DFT results

At the G0W0+BSE level, CuBC₄N₄ (copper(I) tetracyanoborate) (P4̄3m) ((001)-plane biaxial strain: -2.4%, cell clamped out of plane) shows a binding energy of the first direct exciton of 1.509 eV, an optical gap (lowest bright exciton) of 3.928 eV and a BSE refractive index at 589 nm of 1.942.
At the HSE12 level, NbHfCN (R3m) shows an electronic DOS in a window of about ±0.2 eV centered on the Fermi energy of 0.262 states/eV per atom and a mean magnitude of the group velocity on the Fermi surface of 8.056 10⁵ m/s.